Calculated properties

Formula	Symmetry	Method	Result
magnesium scandium oxide Mg$_{6}$Sc$_{2}$O$_{9}$	#162	r2SCAN	net magnetic moment μ 0.0 μ_B/atom
Zr6In2C	Fm-3m	r2SCAN	max. atomic moment 0.13 μB; magnetization 0.15 T; absolute value of the spin polarization at E$_{F}$ 47 %; FM stabilisation energy against the most favourable competing order 10 meV per magnetic atom